First-principles data

formula & space group & case & theory & remark & result \\
\hline
hexagonal Mg$_3$Au(0001) & P6$_3$/mmc & 4.3 Å thick & r2SCAN+rVV10 & doubtful & density of states within about 0.2 eV of the Fermi energy 0.342 states/eV per atom \\
monoclinic TiSnS$_2$Se$_2$ & Pm & sheet, number of layers: 3 & LDA & doubtful: it includes the strain energy of another functional's geometry & cleavage energy E$_{cl}$ 0.3 J/m2 \\